crystal, symmetry, system, theory, remark, result
C, No. 227, "(110) slab, 5.1 Å film, hydrogen-capped", PBEsol, doubtful: it includes the strain energy of another functional's geometry, surface formation energy with respect to the bulk and H₂ molecules -0.802 J m-2
Mg2 O3 Zn1, No. 164, "neutral zinc vacancy (V_{Zn}), 24-atom cell", PBEsol, -, calculated largest gap near EF 3.403 eV; calculated HOMO-LUMO gap 0.000 eV